DFT results

formula, system, functional, remark, result
"hydroxylated monoclinic HfO2(-111), with 2.3 terminal OH and 2.3 bridging OH per nm²", "reaction O-H* + HfCl4 → O-HfCl3* + HCl (first ligand exchange), 1.31 nm² cell", HSE06-D3(BJ)//r2SCAN+rVV10, r2SCAN+rVV10 missed its lab check on barriers; a lower path may exist, apparent barrier referenced to separated reactants -2.12 eV; reverse barrier height with respect to an intermediate 1.20 eV
amorphous Al₂O₃ with 7.2 OH/nm², "reaction O-H* + Mo(NtBu)2(NMe2)2 → O-Mo(NtBu)2(NMe2)* + HNMe2 (Mo(NtBu)2(NMe2)2 = bis(tert-butylimido)bis(dimethylamido)molybdenum) at a full inhibitor layer of (dimethylamino)trimethylsilane (bound by SiMe3(NMe2) + H* → SiC3H9* + C2H7N; 2.7 per nm²), 1.11 nm² cell", rev-vdW-DF2//r2SCAN+rVV10, not checked against measurements; one patch of a glass that a learned potential made; the slab has a lower form, "transition-state energy referenced to the reactants at infinite separation 2.19 eV; transition-state energy difference between the inhibited and uninhibited surfaces (inhibited − uninhibited, each at its best site) 3.08 eV; final-state energy with products adsorbed, relative to reactants at infinite separation 1.66 eV; energy of the separated products relative to the separated reactants 1.00 eV"
"amorphous Si3N4 with 4.3 NH2 and 4.3 NH per nm², carrying the product of N-H* + Ru(EtCp)(dmpd) → N-Ru(EtCp)* + Hdmpd", "reaction Ru(EtCp)* + H2 → RuH* + EtCpH, 1.16 nm² cell", HSE06-D3(BJ)//r2SCAN+rVV10, not checked against measurements; a lower path may exist; its edge-sharing tetrahedra may be unusually reactive; one patch of a glass that a learned potential made; the precursor's own reaction is doubtful; the reference surface relaxed to a lower form; the slab has a lower form; the surface rearranged as it relaxed, transition-state energy referenced to the reactants at infinite separation 0.71 eV
bare TiN(100), "reaction Ru(EtCp)(dmpd) → Ru(dmpd)* + EtCp* (Ru(EtCp)(dmpd) = (2,4-dimethylpentadienyl)(ethylcyclopentadienyl)ruthenium) at a full inhibitor layer of butanal (bound by butanal → C4H7O* + ½ H2; 5.6 per nm²), 1.78 nm² cell", rev-vdW-DF2//r2SCAN+rVV10, "not checked against measurements; a surface atom is drawn up, over an unknown barrier; from a constrained structure, not a true saddle", "transition-state energy referenced to the reactants at infinite separation 6.62 eV; energy barrier with respect to the adsorbed state 7.14 eV; transition-state energy difference between the inhibited and uninhibited surfaces (inhibited − uninhibited, each at its best site) 6.00 eV"
bare Ru(0001) surface, "reaction Ti(NMe2)4 → Ti(NMe2)3* + NMe2* (Ti(NMe2)4 = tetrakis(dimethylamido)titanium) at a full inhibitor layer of bis(dimethylamino)dimethylsilane (bound by SiMe2(NMe2)2 → SiC6H17N2* + ½ H2; 1.9 per nm²), 1.57 nm² cell", rev-vdW-DF2//r2SCAN+rVV10, "not checked against measurements; a structure isn't fully relaxed; from a constrained structure, not a true saddle; the inhibitors move aside, over an unknown barrier", "transition-state energy referenced to the reactants at infinite separation 2.28 eV; energy barrier with respect to the adsorbed state 2.82 eV; transition-state energy difference between the inhibited and uninhibited surfaces (inhibited − uninhibited, each at its best site) 4.58 eV"
amorphous SiO₂ with 4.1 OH/nm², "reaction Ru(PhEt)(Et-chd) → Ru(PhEt)* + Et-chd (Ru(PhEt)(Et-chd) = (1-ethyl-1,4-cyclohexadiene)(ethylbenzene)ruthenium) at a full inhibitor layer of butylphosphonic acid (bound by BuPO3H2 + OH* → PC4H10O3* + H2O; 3.4 per nm²), 1.45 nm² cell", HSE06-D3(BJ)//r2SCAN+rVV10, "not checked against measurements; from a constrained structure, not a true saddle; one patch of a glass that a learned potential made; the constraint may raise the top; the slab has a lower form; the true top may be higher", "transition-state energy referenced to the reactants at infinite separation 3.55 eV; energy barrier with respect to the adsorbed state 4.52 eV; transition-state energy difference between the inhibited and uninhibited surfaces (inhibited − uninhibited, each at its best site) 3.19 eV"
bare W(110), "reaction AlEt3 → AlEt2* + Et* (AlEt3 = triethylaluminium), 1.13 nm² cell", optB88-vdW//r2SCAN+rVV10, r2SCAN+rVV10 missed its lab check on barriers; a lower path may exist; the saddle may be that of another motion, transition-state energy referenced to the reactants at infinite separation -2.15 eV; largest barrier from any local minimum along the path 0.08 eV